Calculated properties

Ga₂AlBN₄ (P4̄2m), biaxial ε_∥ = +1.5%, (001) plane | r2SCANh | calculated band gap 4.07 eV
chalcopyrite ZGP (I4̄2d) | PBEsol | elastic constant C13 60.10 GPa | elastic constant C33 130.0 GPa | elastic constant C44 66.07 GPa | Poisson's ratio (Hill average) 0.244 | longitudinal speed of sound in a polycrystal 5.997 km/s | transverse speed of sound in a polycrystal 3.487 km/s
zinc-blende InP (F-43m) | LDA | hole mass (harmonic mean over directions) 0.090 m_e; vs observed: hole mass 0.64 m_e (density-of-states)
MgHgS₂ (P4̄m2) | PBE+D3 | bulk modulus 60 GPa
CsCl-type LuAg | PET-MAD-S 1.6 (machine-learned potential) | shear modulus (Hill average) 30.58 GPa | Young's modulus (Hill average) 80.82 GPa | elastic constant C11 103.2 GPa | elastic constant C12 61.74 GPa | elastic constant C44 39.71 GPa | Poisson's ratio (Hill average) 0.322
SbBN₂ (P4̄m2) | PET-MAD-S 1.6 (machine-learned potential) | formation energy 0.38 eV/atom
rock-salt CaSe (Fm-3m), at 4 GPa | PBE | calculated smallest direct gap 2.816 eV; vs observed: CaSe (NaCl structure, Fm-3m) at ambient pressure: smallest direct gap 4.9 eV (2 K, at X)
Mg₃ZnO₄ (I4/mmm) | PBEsol | shear modulus (Hill average) 109.3 GPa | Young's modulus (Hill average) 268.9 GPa | elastic constant C11 283.1 GPa | elastic constant C12 105.2 GPa | elastic constant C13 108.8 GPa